Calculated properties

amorphous La2Si2O7, reaction La-O + CH3OH → La-OCH3 + H-O of one molecule with one La-O bond, at one 2.64 Å bond picked as typical, with the attacked La bonded to 8 O, and the leaving O to 1 Si and 3 La at angles of 94°, 98° and 113° to the bond, in the product by r2SCAN+rVV10 (remark: a learned potential made the glass; other bonds change too) → La···O separation of the attacked centre and the leaving atom 3.79 Å, internuclear distance r between the attacked lanthanum and the oxygen of the attacking molecule 2.49 Å, distance between the O of the molecule and the transferred H 3.40 Å, distance between the leaving O and the transferred H 0.98 Å